First-principles data

compound; theory; result
CsCl-type NdCd(100)/fcc Cu(100) interface; r²SCAN+rVV10; "work of separation 2.60 J/m²; shortest distance across 2.67 Å; contact potential -1.61 eV"
tetragonal AgLaOS(001)/hexagonal MoSe2(0001) interface, coincidence cell 2; r²SCAN+rVV10; "work of separation 0.642 J/m²; shortest distance across 2.57 Å; interface dipole -0.00660 eV"
Pm-3m RuAl(100) on Pnma TiB(001); r²SCAN+rVV10; "work of separation 7.49 J/m²; shortest distance across 2.15 Å; contact potential 0.429 eV"
bcc Na(110)/bcc Mo(110) interface, coincidence cell 2; r²SCAN+rVV10; "work of separation 1.38 J/m²; shortest distance across 2.99 Å; contact potential -1.77 eV"
cubic Ge(100)/orthorhombic MgB7(010) interface; r²SCAN+rVV10; "work of separation 2.15 J/m²; shortest distance across 2.09 Å; interface dipole 0.950 eV"
tetragonal ZnF2(110)/tetragonal HgCdTe2(100) [zincblende (110)] interface, coincidence cell 3; r²SCAN+rVV10; "work of separation 0.658 J/m²; shortest distance across 2.29 Å; interface dipole 1.11 eV"
cubic ZnGa2O4(110)/cubic PtP2(110) interface, coincidence cell 2; r²SCAN+rVV10; "work of separation 1.47 J/m²; shortest distance across 2.15 Å; interface dipole 0.625 eV"
defect chalcopyrite ZnIn2Se4(001)/tetragonal BaSrTi2O6(110) [perovskite (100)] interface, coincidence cell 2; r²SCAN+rVV10; "work of separation 1.14 J/m²; shortest distance across 2.22 Å; interface dipole 0.273 eV"
tetragonal PbTiO3(100)/orthorhombic LaAsTe(001) interface; r²SCAN+rVV10; "work of separation 1.39 J/m²; shortest distance across 2.52 Å; interface dipole -0.672 eV"
β-BaO2H2(10-1)/hexagonal PbI2(0001) [4H polytype] interface; r²SCAN+rVV10; "work of separation 0.344 J/m²; shortest distance across 2.25 Å; interface dipole -1.51 eV"
Fm-3m Pt(111) on I4/mmm VNi3(112), fit 4; r²SCAN+rVV10; "work of separation 4.89 J/m²; shortest distance across 2.38 Å; contact potential 0.712 eV"
tetragonal Ba2SnO4(001)/rhombohedral CuGaO2(01-12) interface; r²SCAN+rVV10; "work of separation 0.872 J/m²; shortest distance across 1.98 Å; interface dipole -2.52 eV"